Simulation summary

When non-defect In-O bond near the interface of a-InGaZn4O7 covered by a-HfO2 (0.7 Å into the amorphous InGaZn4O7 from interface 2, total charge 0, reaction: among the atoms of In-O + HF, a step that breaks Ga-F, Zn-O, Zn-O, Zn-O, O-Hf, Hf-O, Hf-O and O-H and forms Zn-F, Zn-O, Zn-O, O-Hf, O-Hf, Hf-O, Hf-O and O-H) is calculated with r2SCAN+rVV10 (remark: one path at one site in one model; an end point may not be fully relaxed; may include a change elsewhere in the stack; not checked against measurements), the reaction energy (final less initial state) is 0.18 eV.

We ran r2SCAN+rVV10 on a near-interface Al dangling bond with three N back bonds for Si3N4 on polar-oriented Al0.25Ga0.75N (0.7 Å into the Al0.25Ga0.75N from interface 1, the metal face, (0001), of Al0.25Ga0.75N against Si3N4, total charge 0, reaction: among the atoms of Al-H + HF, a step that breaks Al-H and N-H and forms H-H) (remark: one path at one site in one model; not checked against measurements) and found that its reaction energy (final less initial state) is -0.17 eV.

When a regular Si-Si bond near the interface of SiO2 on relaxed Si0.25Ge0.75(001) (0.7 Å into the Si0.25Ge0.75 from interface 2, total charge 0, reaction: Si-Si + H2 → Si-H + H-Si) is calculated with HSE06 (remark: one path at one site in one model; not checked against measurements), the reaction energy (final less initial state) is -0.34 eV.

We ran r2SCAN+rVV10 on an O_3≡Si• defect near the SiO2/Si(001) interface (model 3) (3.6 Å into the amorphous SiO2 from interface 2, total charge 0, reaction: Si-H + HF → Si-F + H2) (remark: one path at one site in one model; not checked against measurements) and found that its reaction energy (final less initial state) is -0.95 eV.

We ran HSE06 on Si• with Ge, O and Si back bonds near the interface of HfO2/SiO2 on Si0.75Ge0.25(001) coherently strained to Si (0.6 Å into the Si0.75Ge0.25 from interface 1, the upper (001) face of Si0.75Ge0.25 against SiO2, total charge 0, reaction: among the atoms of Si-Cl + H2O, a step that breaks Si-Cl and O-H and forms Si-O, Hf-Cl and O-H) (remark: one path at one site in one model; not checked against measurements) and found that its reaction energy (final less initial state) is -2.10 eV.

When a regular Si-Si bond near the SiO2/strained-Si0.75Ge0.25(001) interface (lattice-matched in plane to Si) (1.6 Å into the Si0.75Ge0.25 from interface 1, total charge 0, reaction: among the atoms of Si-Si + H2O, a step that breaks Si-Si and O-H and forms Si-O, Si-H and Si-O) is calculated with RPBE (remark: one path at one site in one model; not checked against measurements), the reaction energy (final less initial state) is 0.42 eV.

When an N dangling bond (backed by two Si) near the interface of Si3N4 on Si(001) (1.6 Å into the amorphous Si3N4 from interface 1, total charge 0, reaction: N-H + H′2 → N-H′ + HH′) is calculated with RPBE (remark: one path at one site in one model; not checked against measurements), the reaction energy (final less initial state) is 0.00 eV.

When a Ga dangling bond (backed by two As and one O) near the interface of Al2O3 on cation-terminated In0.5Ga0.5As(001) (0.5 Å into the In0.5Ga0.5As from interface 2, the lower cation-terminated (001) face of In0.5Ga0.5As against Al2O3, total charge 0, reaction: Ga-H + H2O → Ga-OH + H2) is calculated with RPBE (remark: one path at one site in one model; an end point may not be fully relaxed; the path dips below its end; the products have a lower arrangement; not checked against measurements), the reaction energy (final less initial state) is 0.24 eV.

We ran r2SCAN on a threefold-coordinated N with a dangling bond (bonded to two Si and one Ga) near Si3N4/GaN interfaces on polar GaN faces (1.3 Å into the amorphous Si3N4 from interface 1, the Ga face, (0001), of GaN against Si3N4, total charge 0, reaction: N• + H2 → N-H + H) (remark: one path at one site in one model; the start was held apart, and is no minimum; the H2 is bound to the site; the released atom ends up bonded, not free; not checked against measurements) and found that its reaction energy (final less initial state) is -0.43 eV.

We ran HSE06 on an O vacancy near the interface of amorphous Al2O3 on amorphous SiO2 (6.1 Å into the amorphous SiO2 from interface 1, total charge 0, reaction: among the atoms of Si-Si + H2, a step that breaks H-H and forms Si-H and Si-H) (remark: one path at one site in one model; may include a change elsewhere in the stack; not checked against measurements) and found that its reaction energy (final less initial state) is -3.00 eV.

When N_2O≡Si dangling bond near the Si(001)/Si4O5N2 interface (4.1 Å into the amorphous Si4O5N2 from interface 1, total charge 0, reaction: Si-H + HF → Si-F + H2) is calculated with r2SCAN+rVV10 (remark: one path at one site in one model; an end point may not be fully relaxed; the products have a lower arrangement; not checked against measurements), the reaction energy (final less initial state) is -0.84 eV.

When a regular Al-O bond near the interface of Al2O3 on Al0.25Ga0.75N(0001) (1.6 Å into the amorphous Al2O3 from interface 1, the Ga face, (0001), of Al0.25Ga0.75N against Al2O3, total charge 0, reaction: among the atoms of Al-O + H2O, a step that breaks Ga-O, O-Al, O-Al, Al-O and O-H and forms Ga-O, Al-O, O-H, O-Al, Al-O, Al-O and Al-O) is calculated with HISS (remark: one path at one site in one model; not checked against measurements), the reaction energy (final less initial state) is -0.59 eV.

When an As3≡Ga• dangling bond near the HfO2/GaAs(110) interface (1.0 Å into the GaAs from interface 2, the lower (110) face of GaAs against HfO2, total charge 0, reaction: Ga• + HF → Ga-F + H) is calculated with r2SCAN+rVV10 (remark: one path at one site in one model; the released atom ends up bonded, not free; not checked against measurements), the reaction energy (final less initial state) is -0.92 eV.

When non-defect In-O bond near the interface of a-InGaZn4O7 covered by a-Al2O3 (2.0 Å into the amorphous InGaZn4O7 from interface 2, total charge 0, reaction: In-O + H2O → In-OH + H-O) is calculated with r2SCAN (remark: one path at one site in one model; not checked against measurements), the reaction energy (final less initial state) is 0.17 eV.

When an O vacancy near the interface of Al2O3 on GaN(0001) (1.1 Å into the amorphous Al2O3 from interface 2, the N face, (000-1), of GaN against Al2O3, total charge 0, reaction: among the atoms of the O vacancy + H2, a step that breaks O-Al, Al-O, Al-Al, Al-H and O-H and forms Al-O, Al-H, Al-H, Al-O, Al-H, Al-O and Al-H) is calculated with r2SCAN+rVV10 (remark: one path at one site in one model; the start differs between HSE06 and r2SCAN; not checked against measurements), the reaction energy (final less initial state) is -2.03 eV.

We ran HISS on a normal Si-O bond near the amorphous SiO2/amorphous InGaZnO4 interface (model 2) (0.8 Å into the amorphous SiO2 from interface 2, total charge 0, reaction: Si-O + H2O → Si-OH + H-O) (remark: one path at one site in one model; an end point may not be fully relaxed; the path dips below its end; not checked against measurements) and found that its reaction energy (final less initial state) is 0.93 eV.